Simulation summary

formula; symmetry; system; method; result
RuLu2LiO6; P21/c; under uniaxial strain of -2.4% in the [010] direction; PET-OMat-S (machine-learned potential); cell volume per atom 11.0 Å³ per atom
Al2In2N3As; R3m; -; PBEsol+SOC; cell volume per atom 15.3 Å³ per atom
PtSi4C4Sn; P3m1; +1.5% biaxial strain parallel to (11-20); TM; "density of states N(E) averaged over approximately EF ± 0.2 eV 0.168 states/eV per atom; strain-induced change in total energy 6.818 meV/atom; average in-plane stress (tensile positive) 5.975 GPa"
Ru3MoTi4; P4/mmm; -; DFT (PBEsol); "density of states N(E) averaged over approximately EF ± 0.2 eV 0.619 states/eV per atom; Hill-averaged shear modulus GH 92.92 GPa; isotropic Young's modulus in the Voigt–Reuss–Hill (VRH) scheme 244.4 GPa; elastic stiffness c11 375.5 GPa; elastic stiffness c12 160.8 GPa; elastic stiffness c13 130.6 GPa"
AuPAs; P3m1; -; DFT (PBEsol); formation energy 0.07 eV/atom
Cd3ZnC4N8; R-3m; -; DFT (PBEsol); "relative permittivity εr (electronic contribution, averaged over directions) 4.658; zero-frequency electronic refractive index (directional average) 2.158; birefringence n∥ − n⊥ relative to the optic axis 0.754"
alpha-magnesium sesquicarbide; -; -1.2% biaxial strain parallel to (001); DSH; calculated Eg 3.12 eV
Cu2MgPd3; P-3m1; lattice fixed to that of Pd3AgCu2; WC; density of states N(E) averaged over approximately EF ± 0.2 eV 0.445 states/eV per atom
Ir2Ti2Eu; I4/mmm; -; r2SCAN meta-GGA; cell volume per atom 19.7 Å³ per atom
Au2LaSi2; I4/mmm; -; MACE-MPA-0 (machine-learned potential); lowest zone-centre optic mode frequency (negative when imaginary) 54.16 cm⁻¹
Ag5H4F; R-3m; -; HSE06 hybrid DFT; calculated Eg 0.65 eV
bromine pentafluoride; Cmc21; -; r²SCAN+D3(BJ); cell volume per atom 14.8 Å³ per atom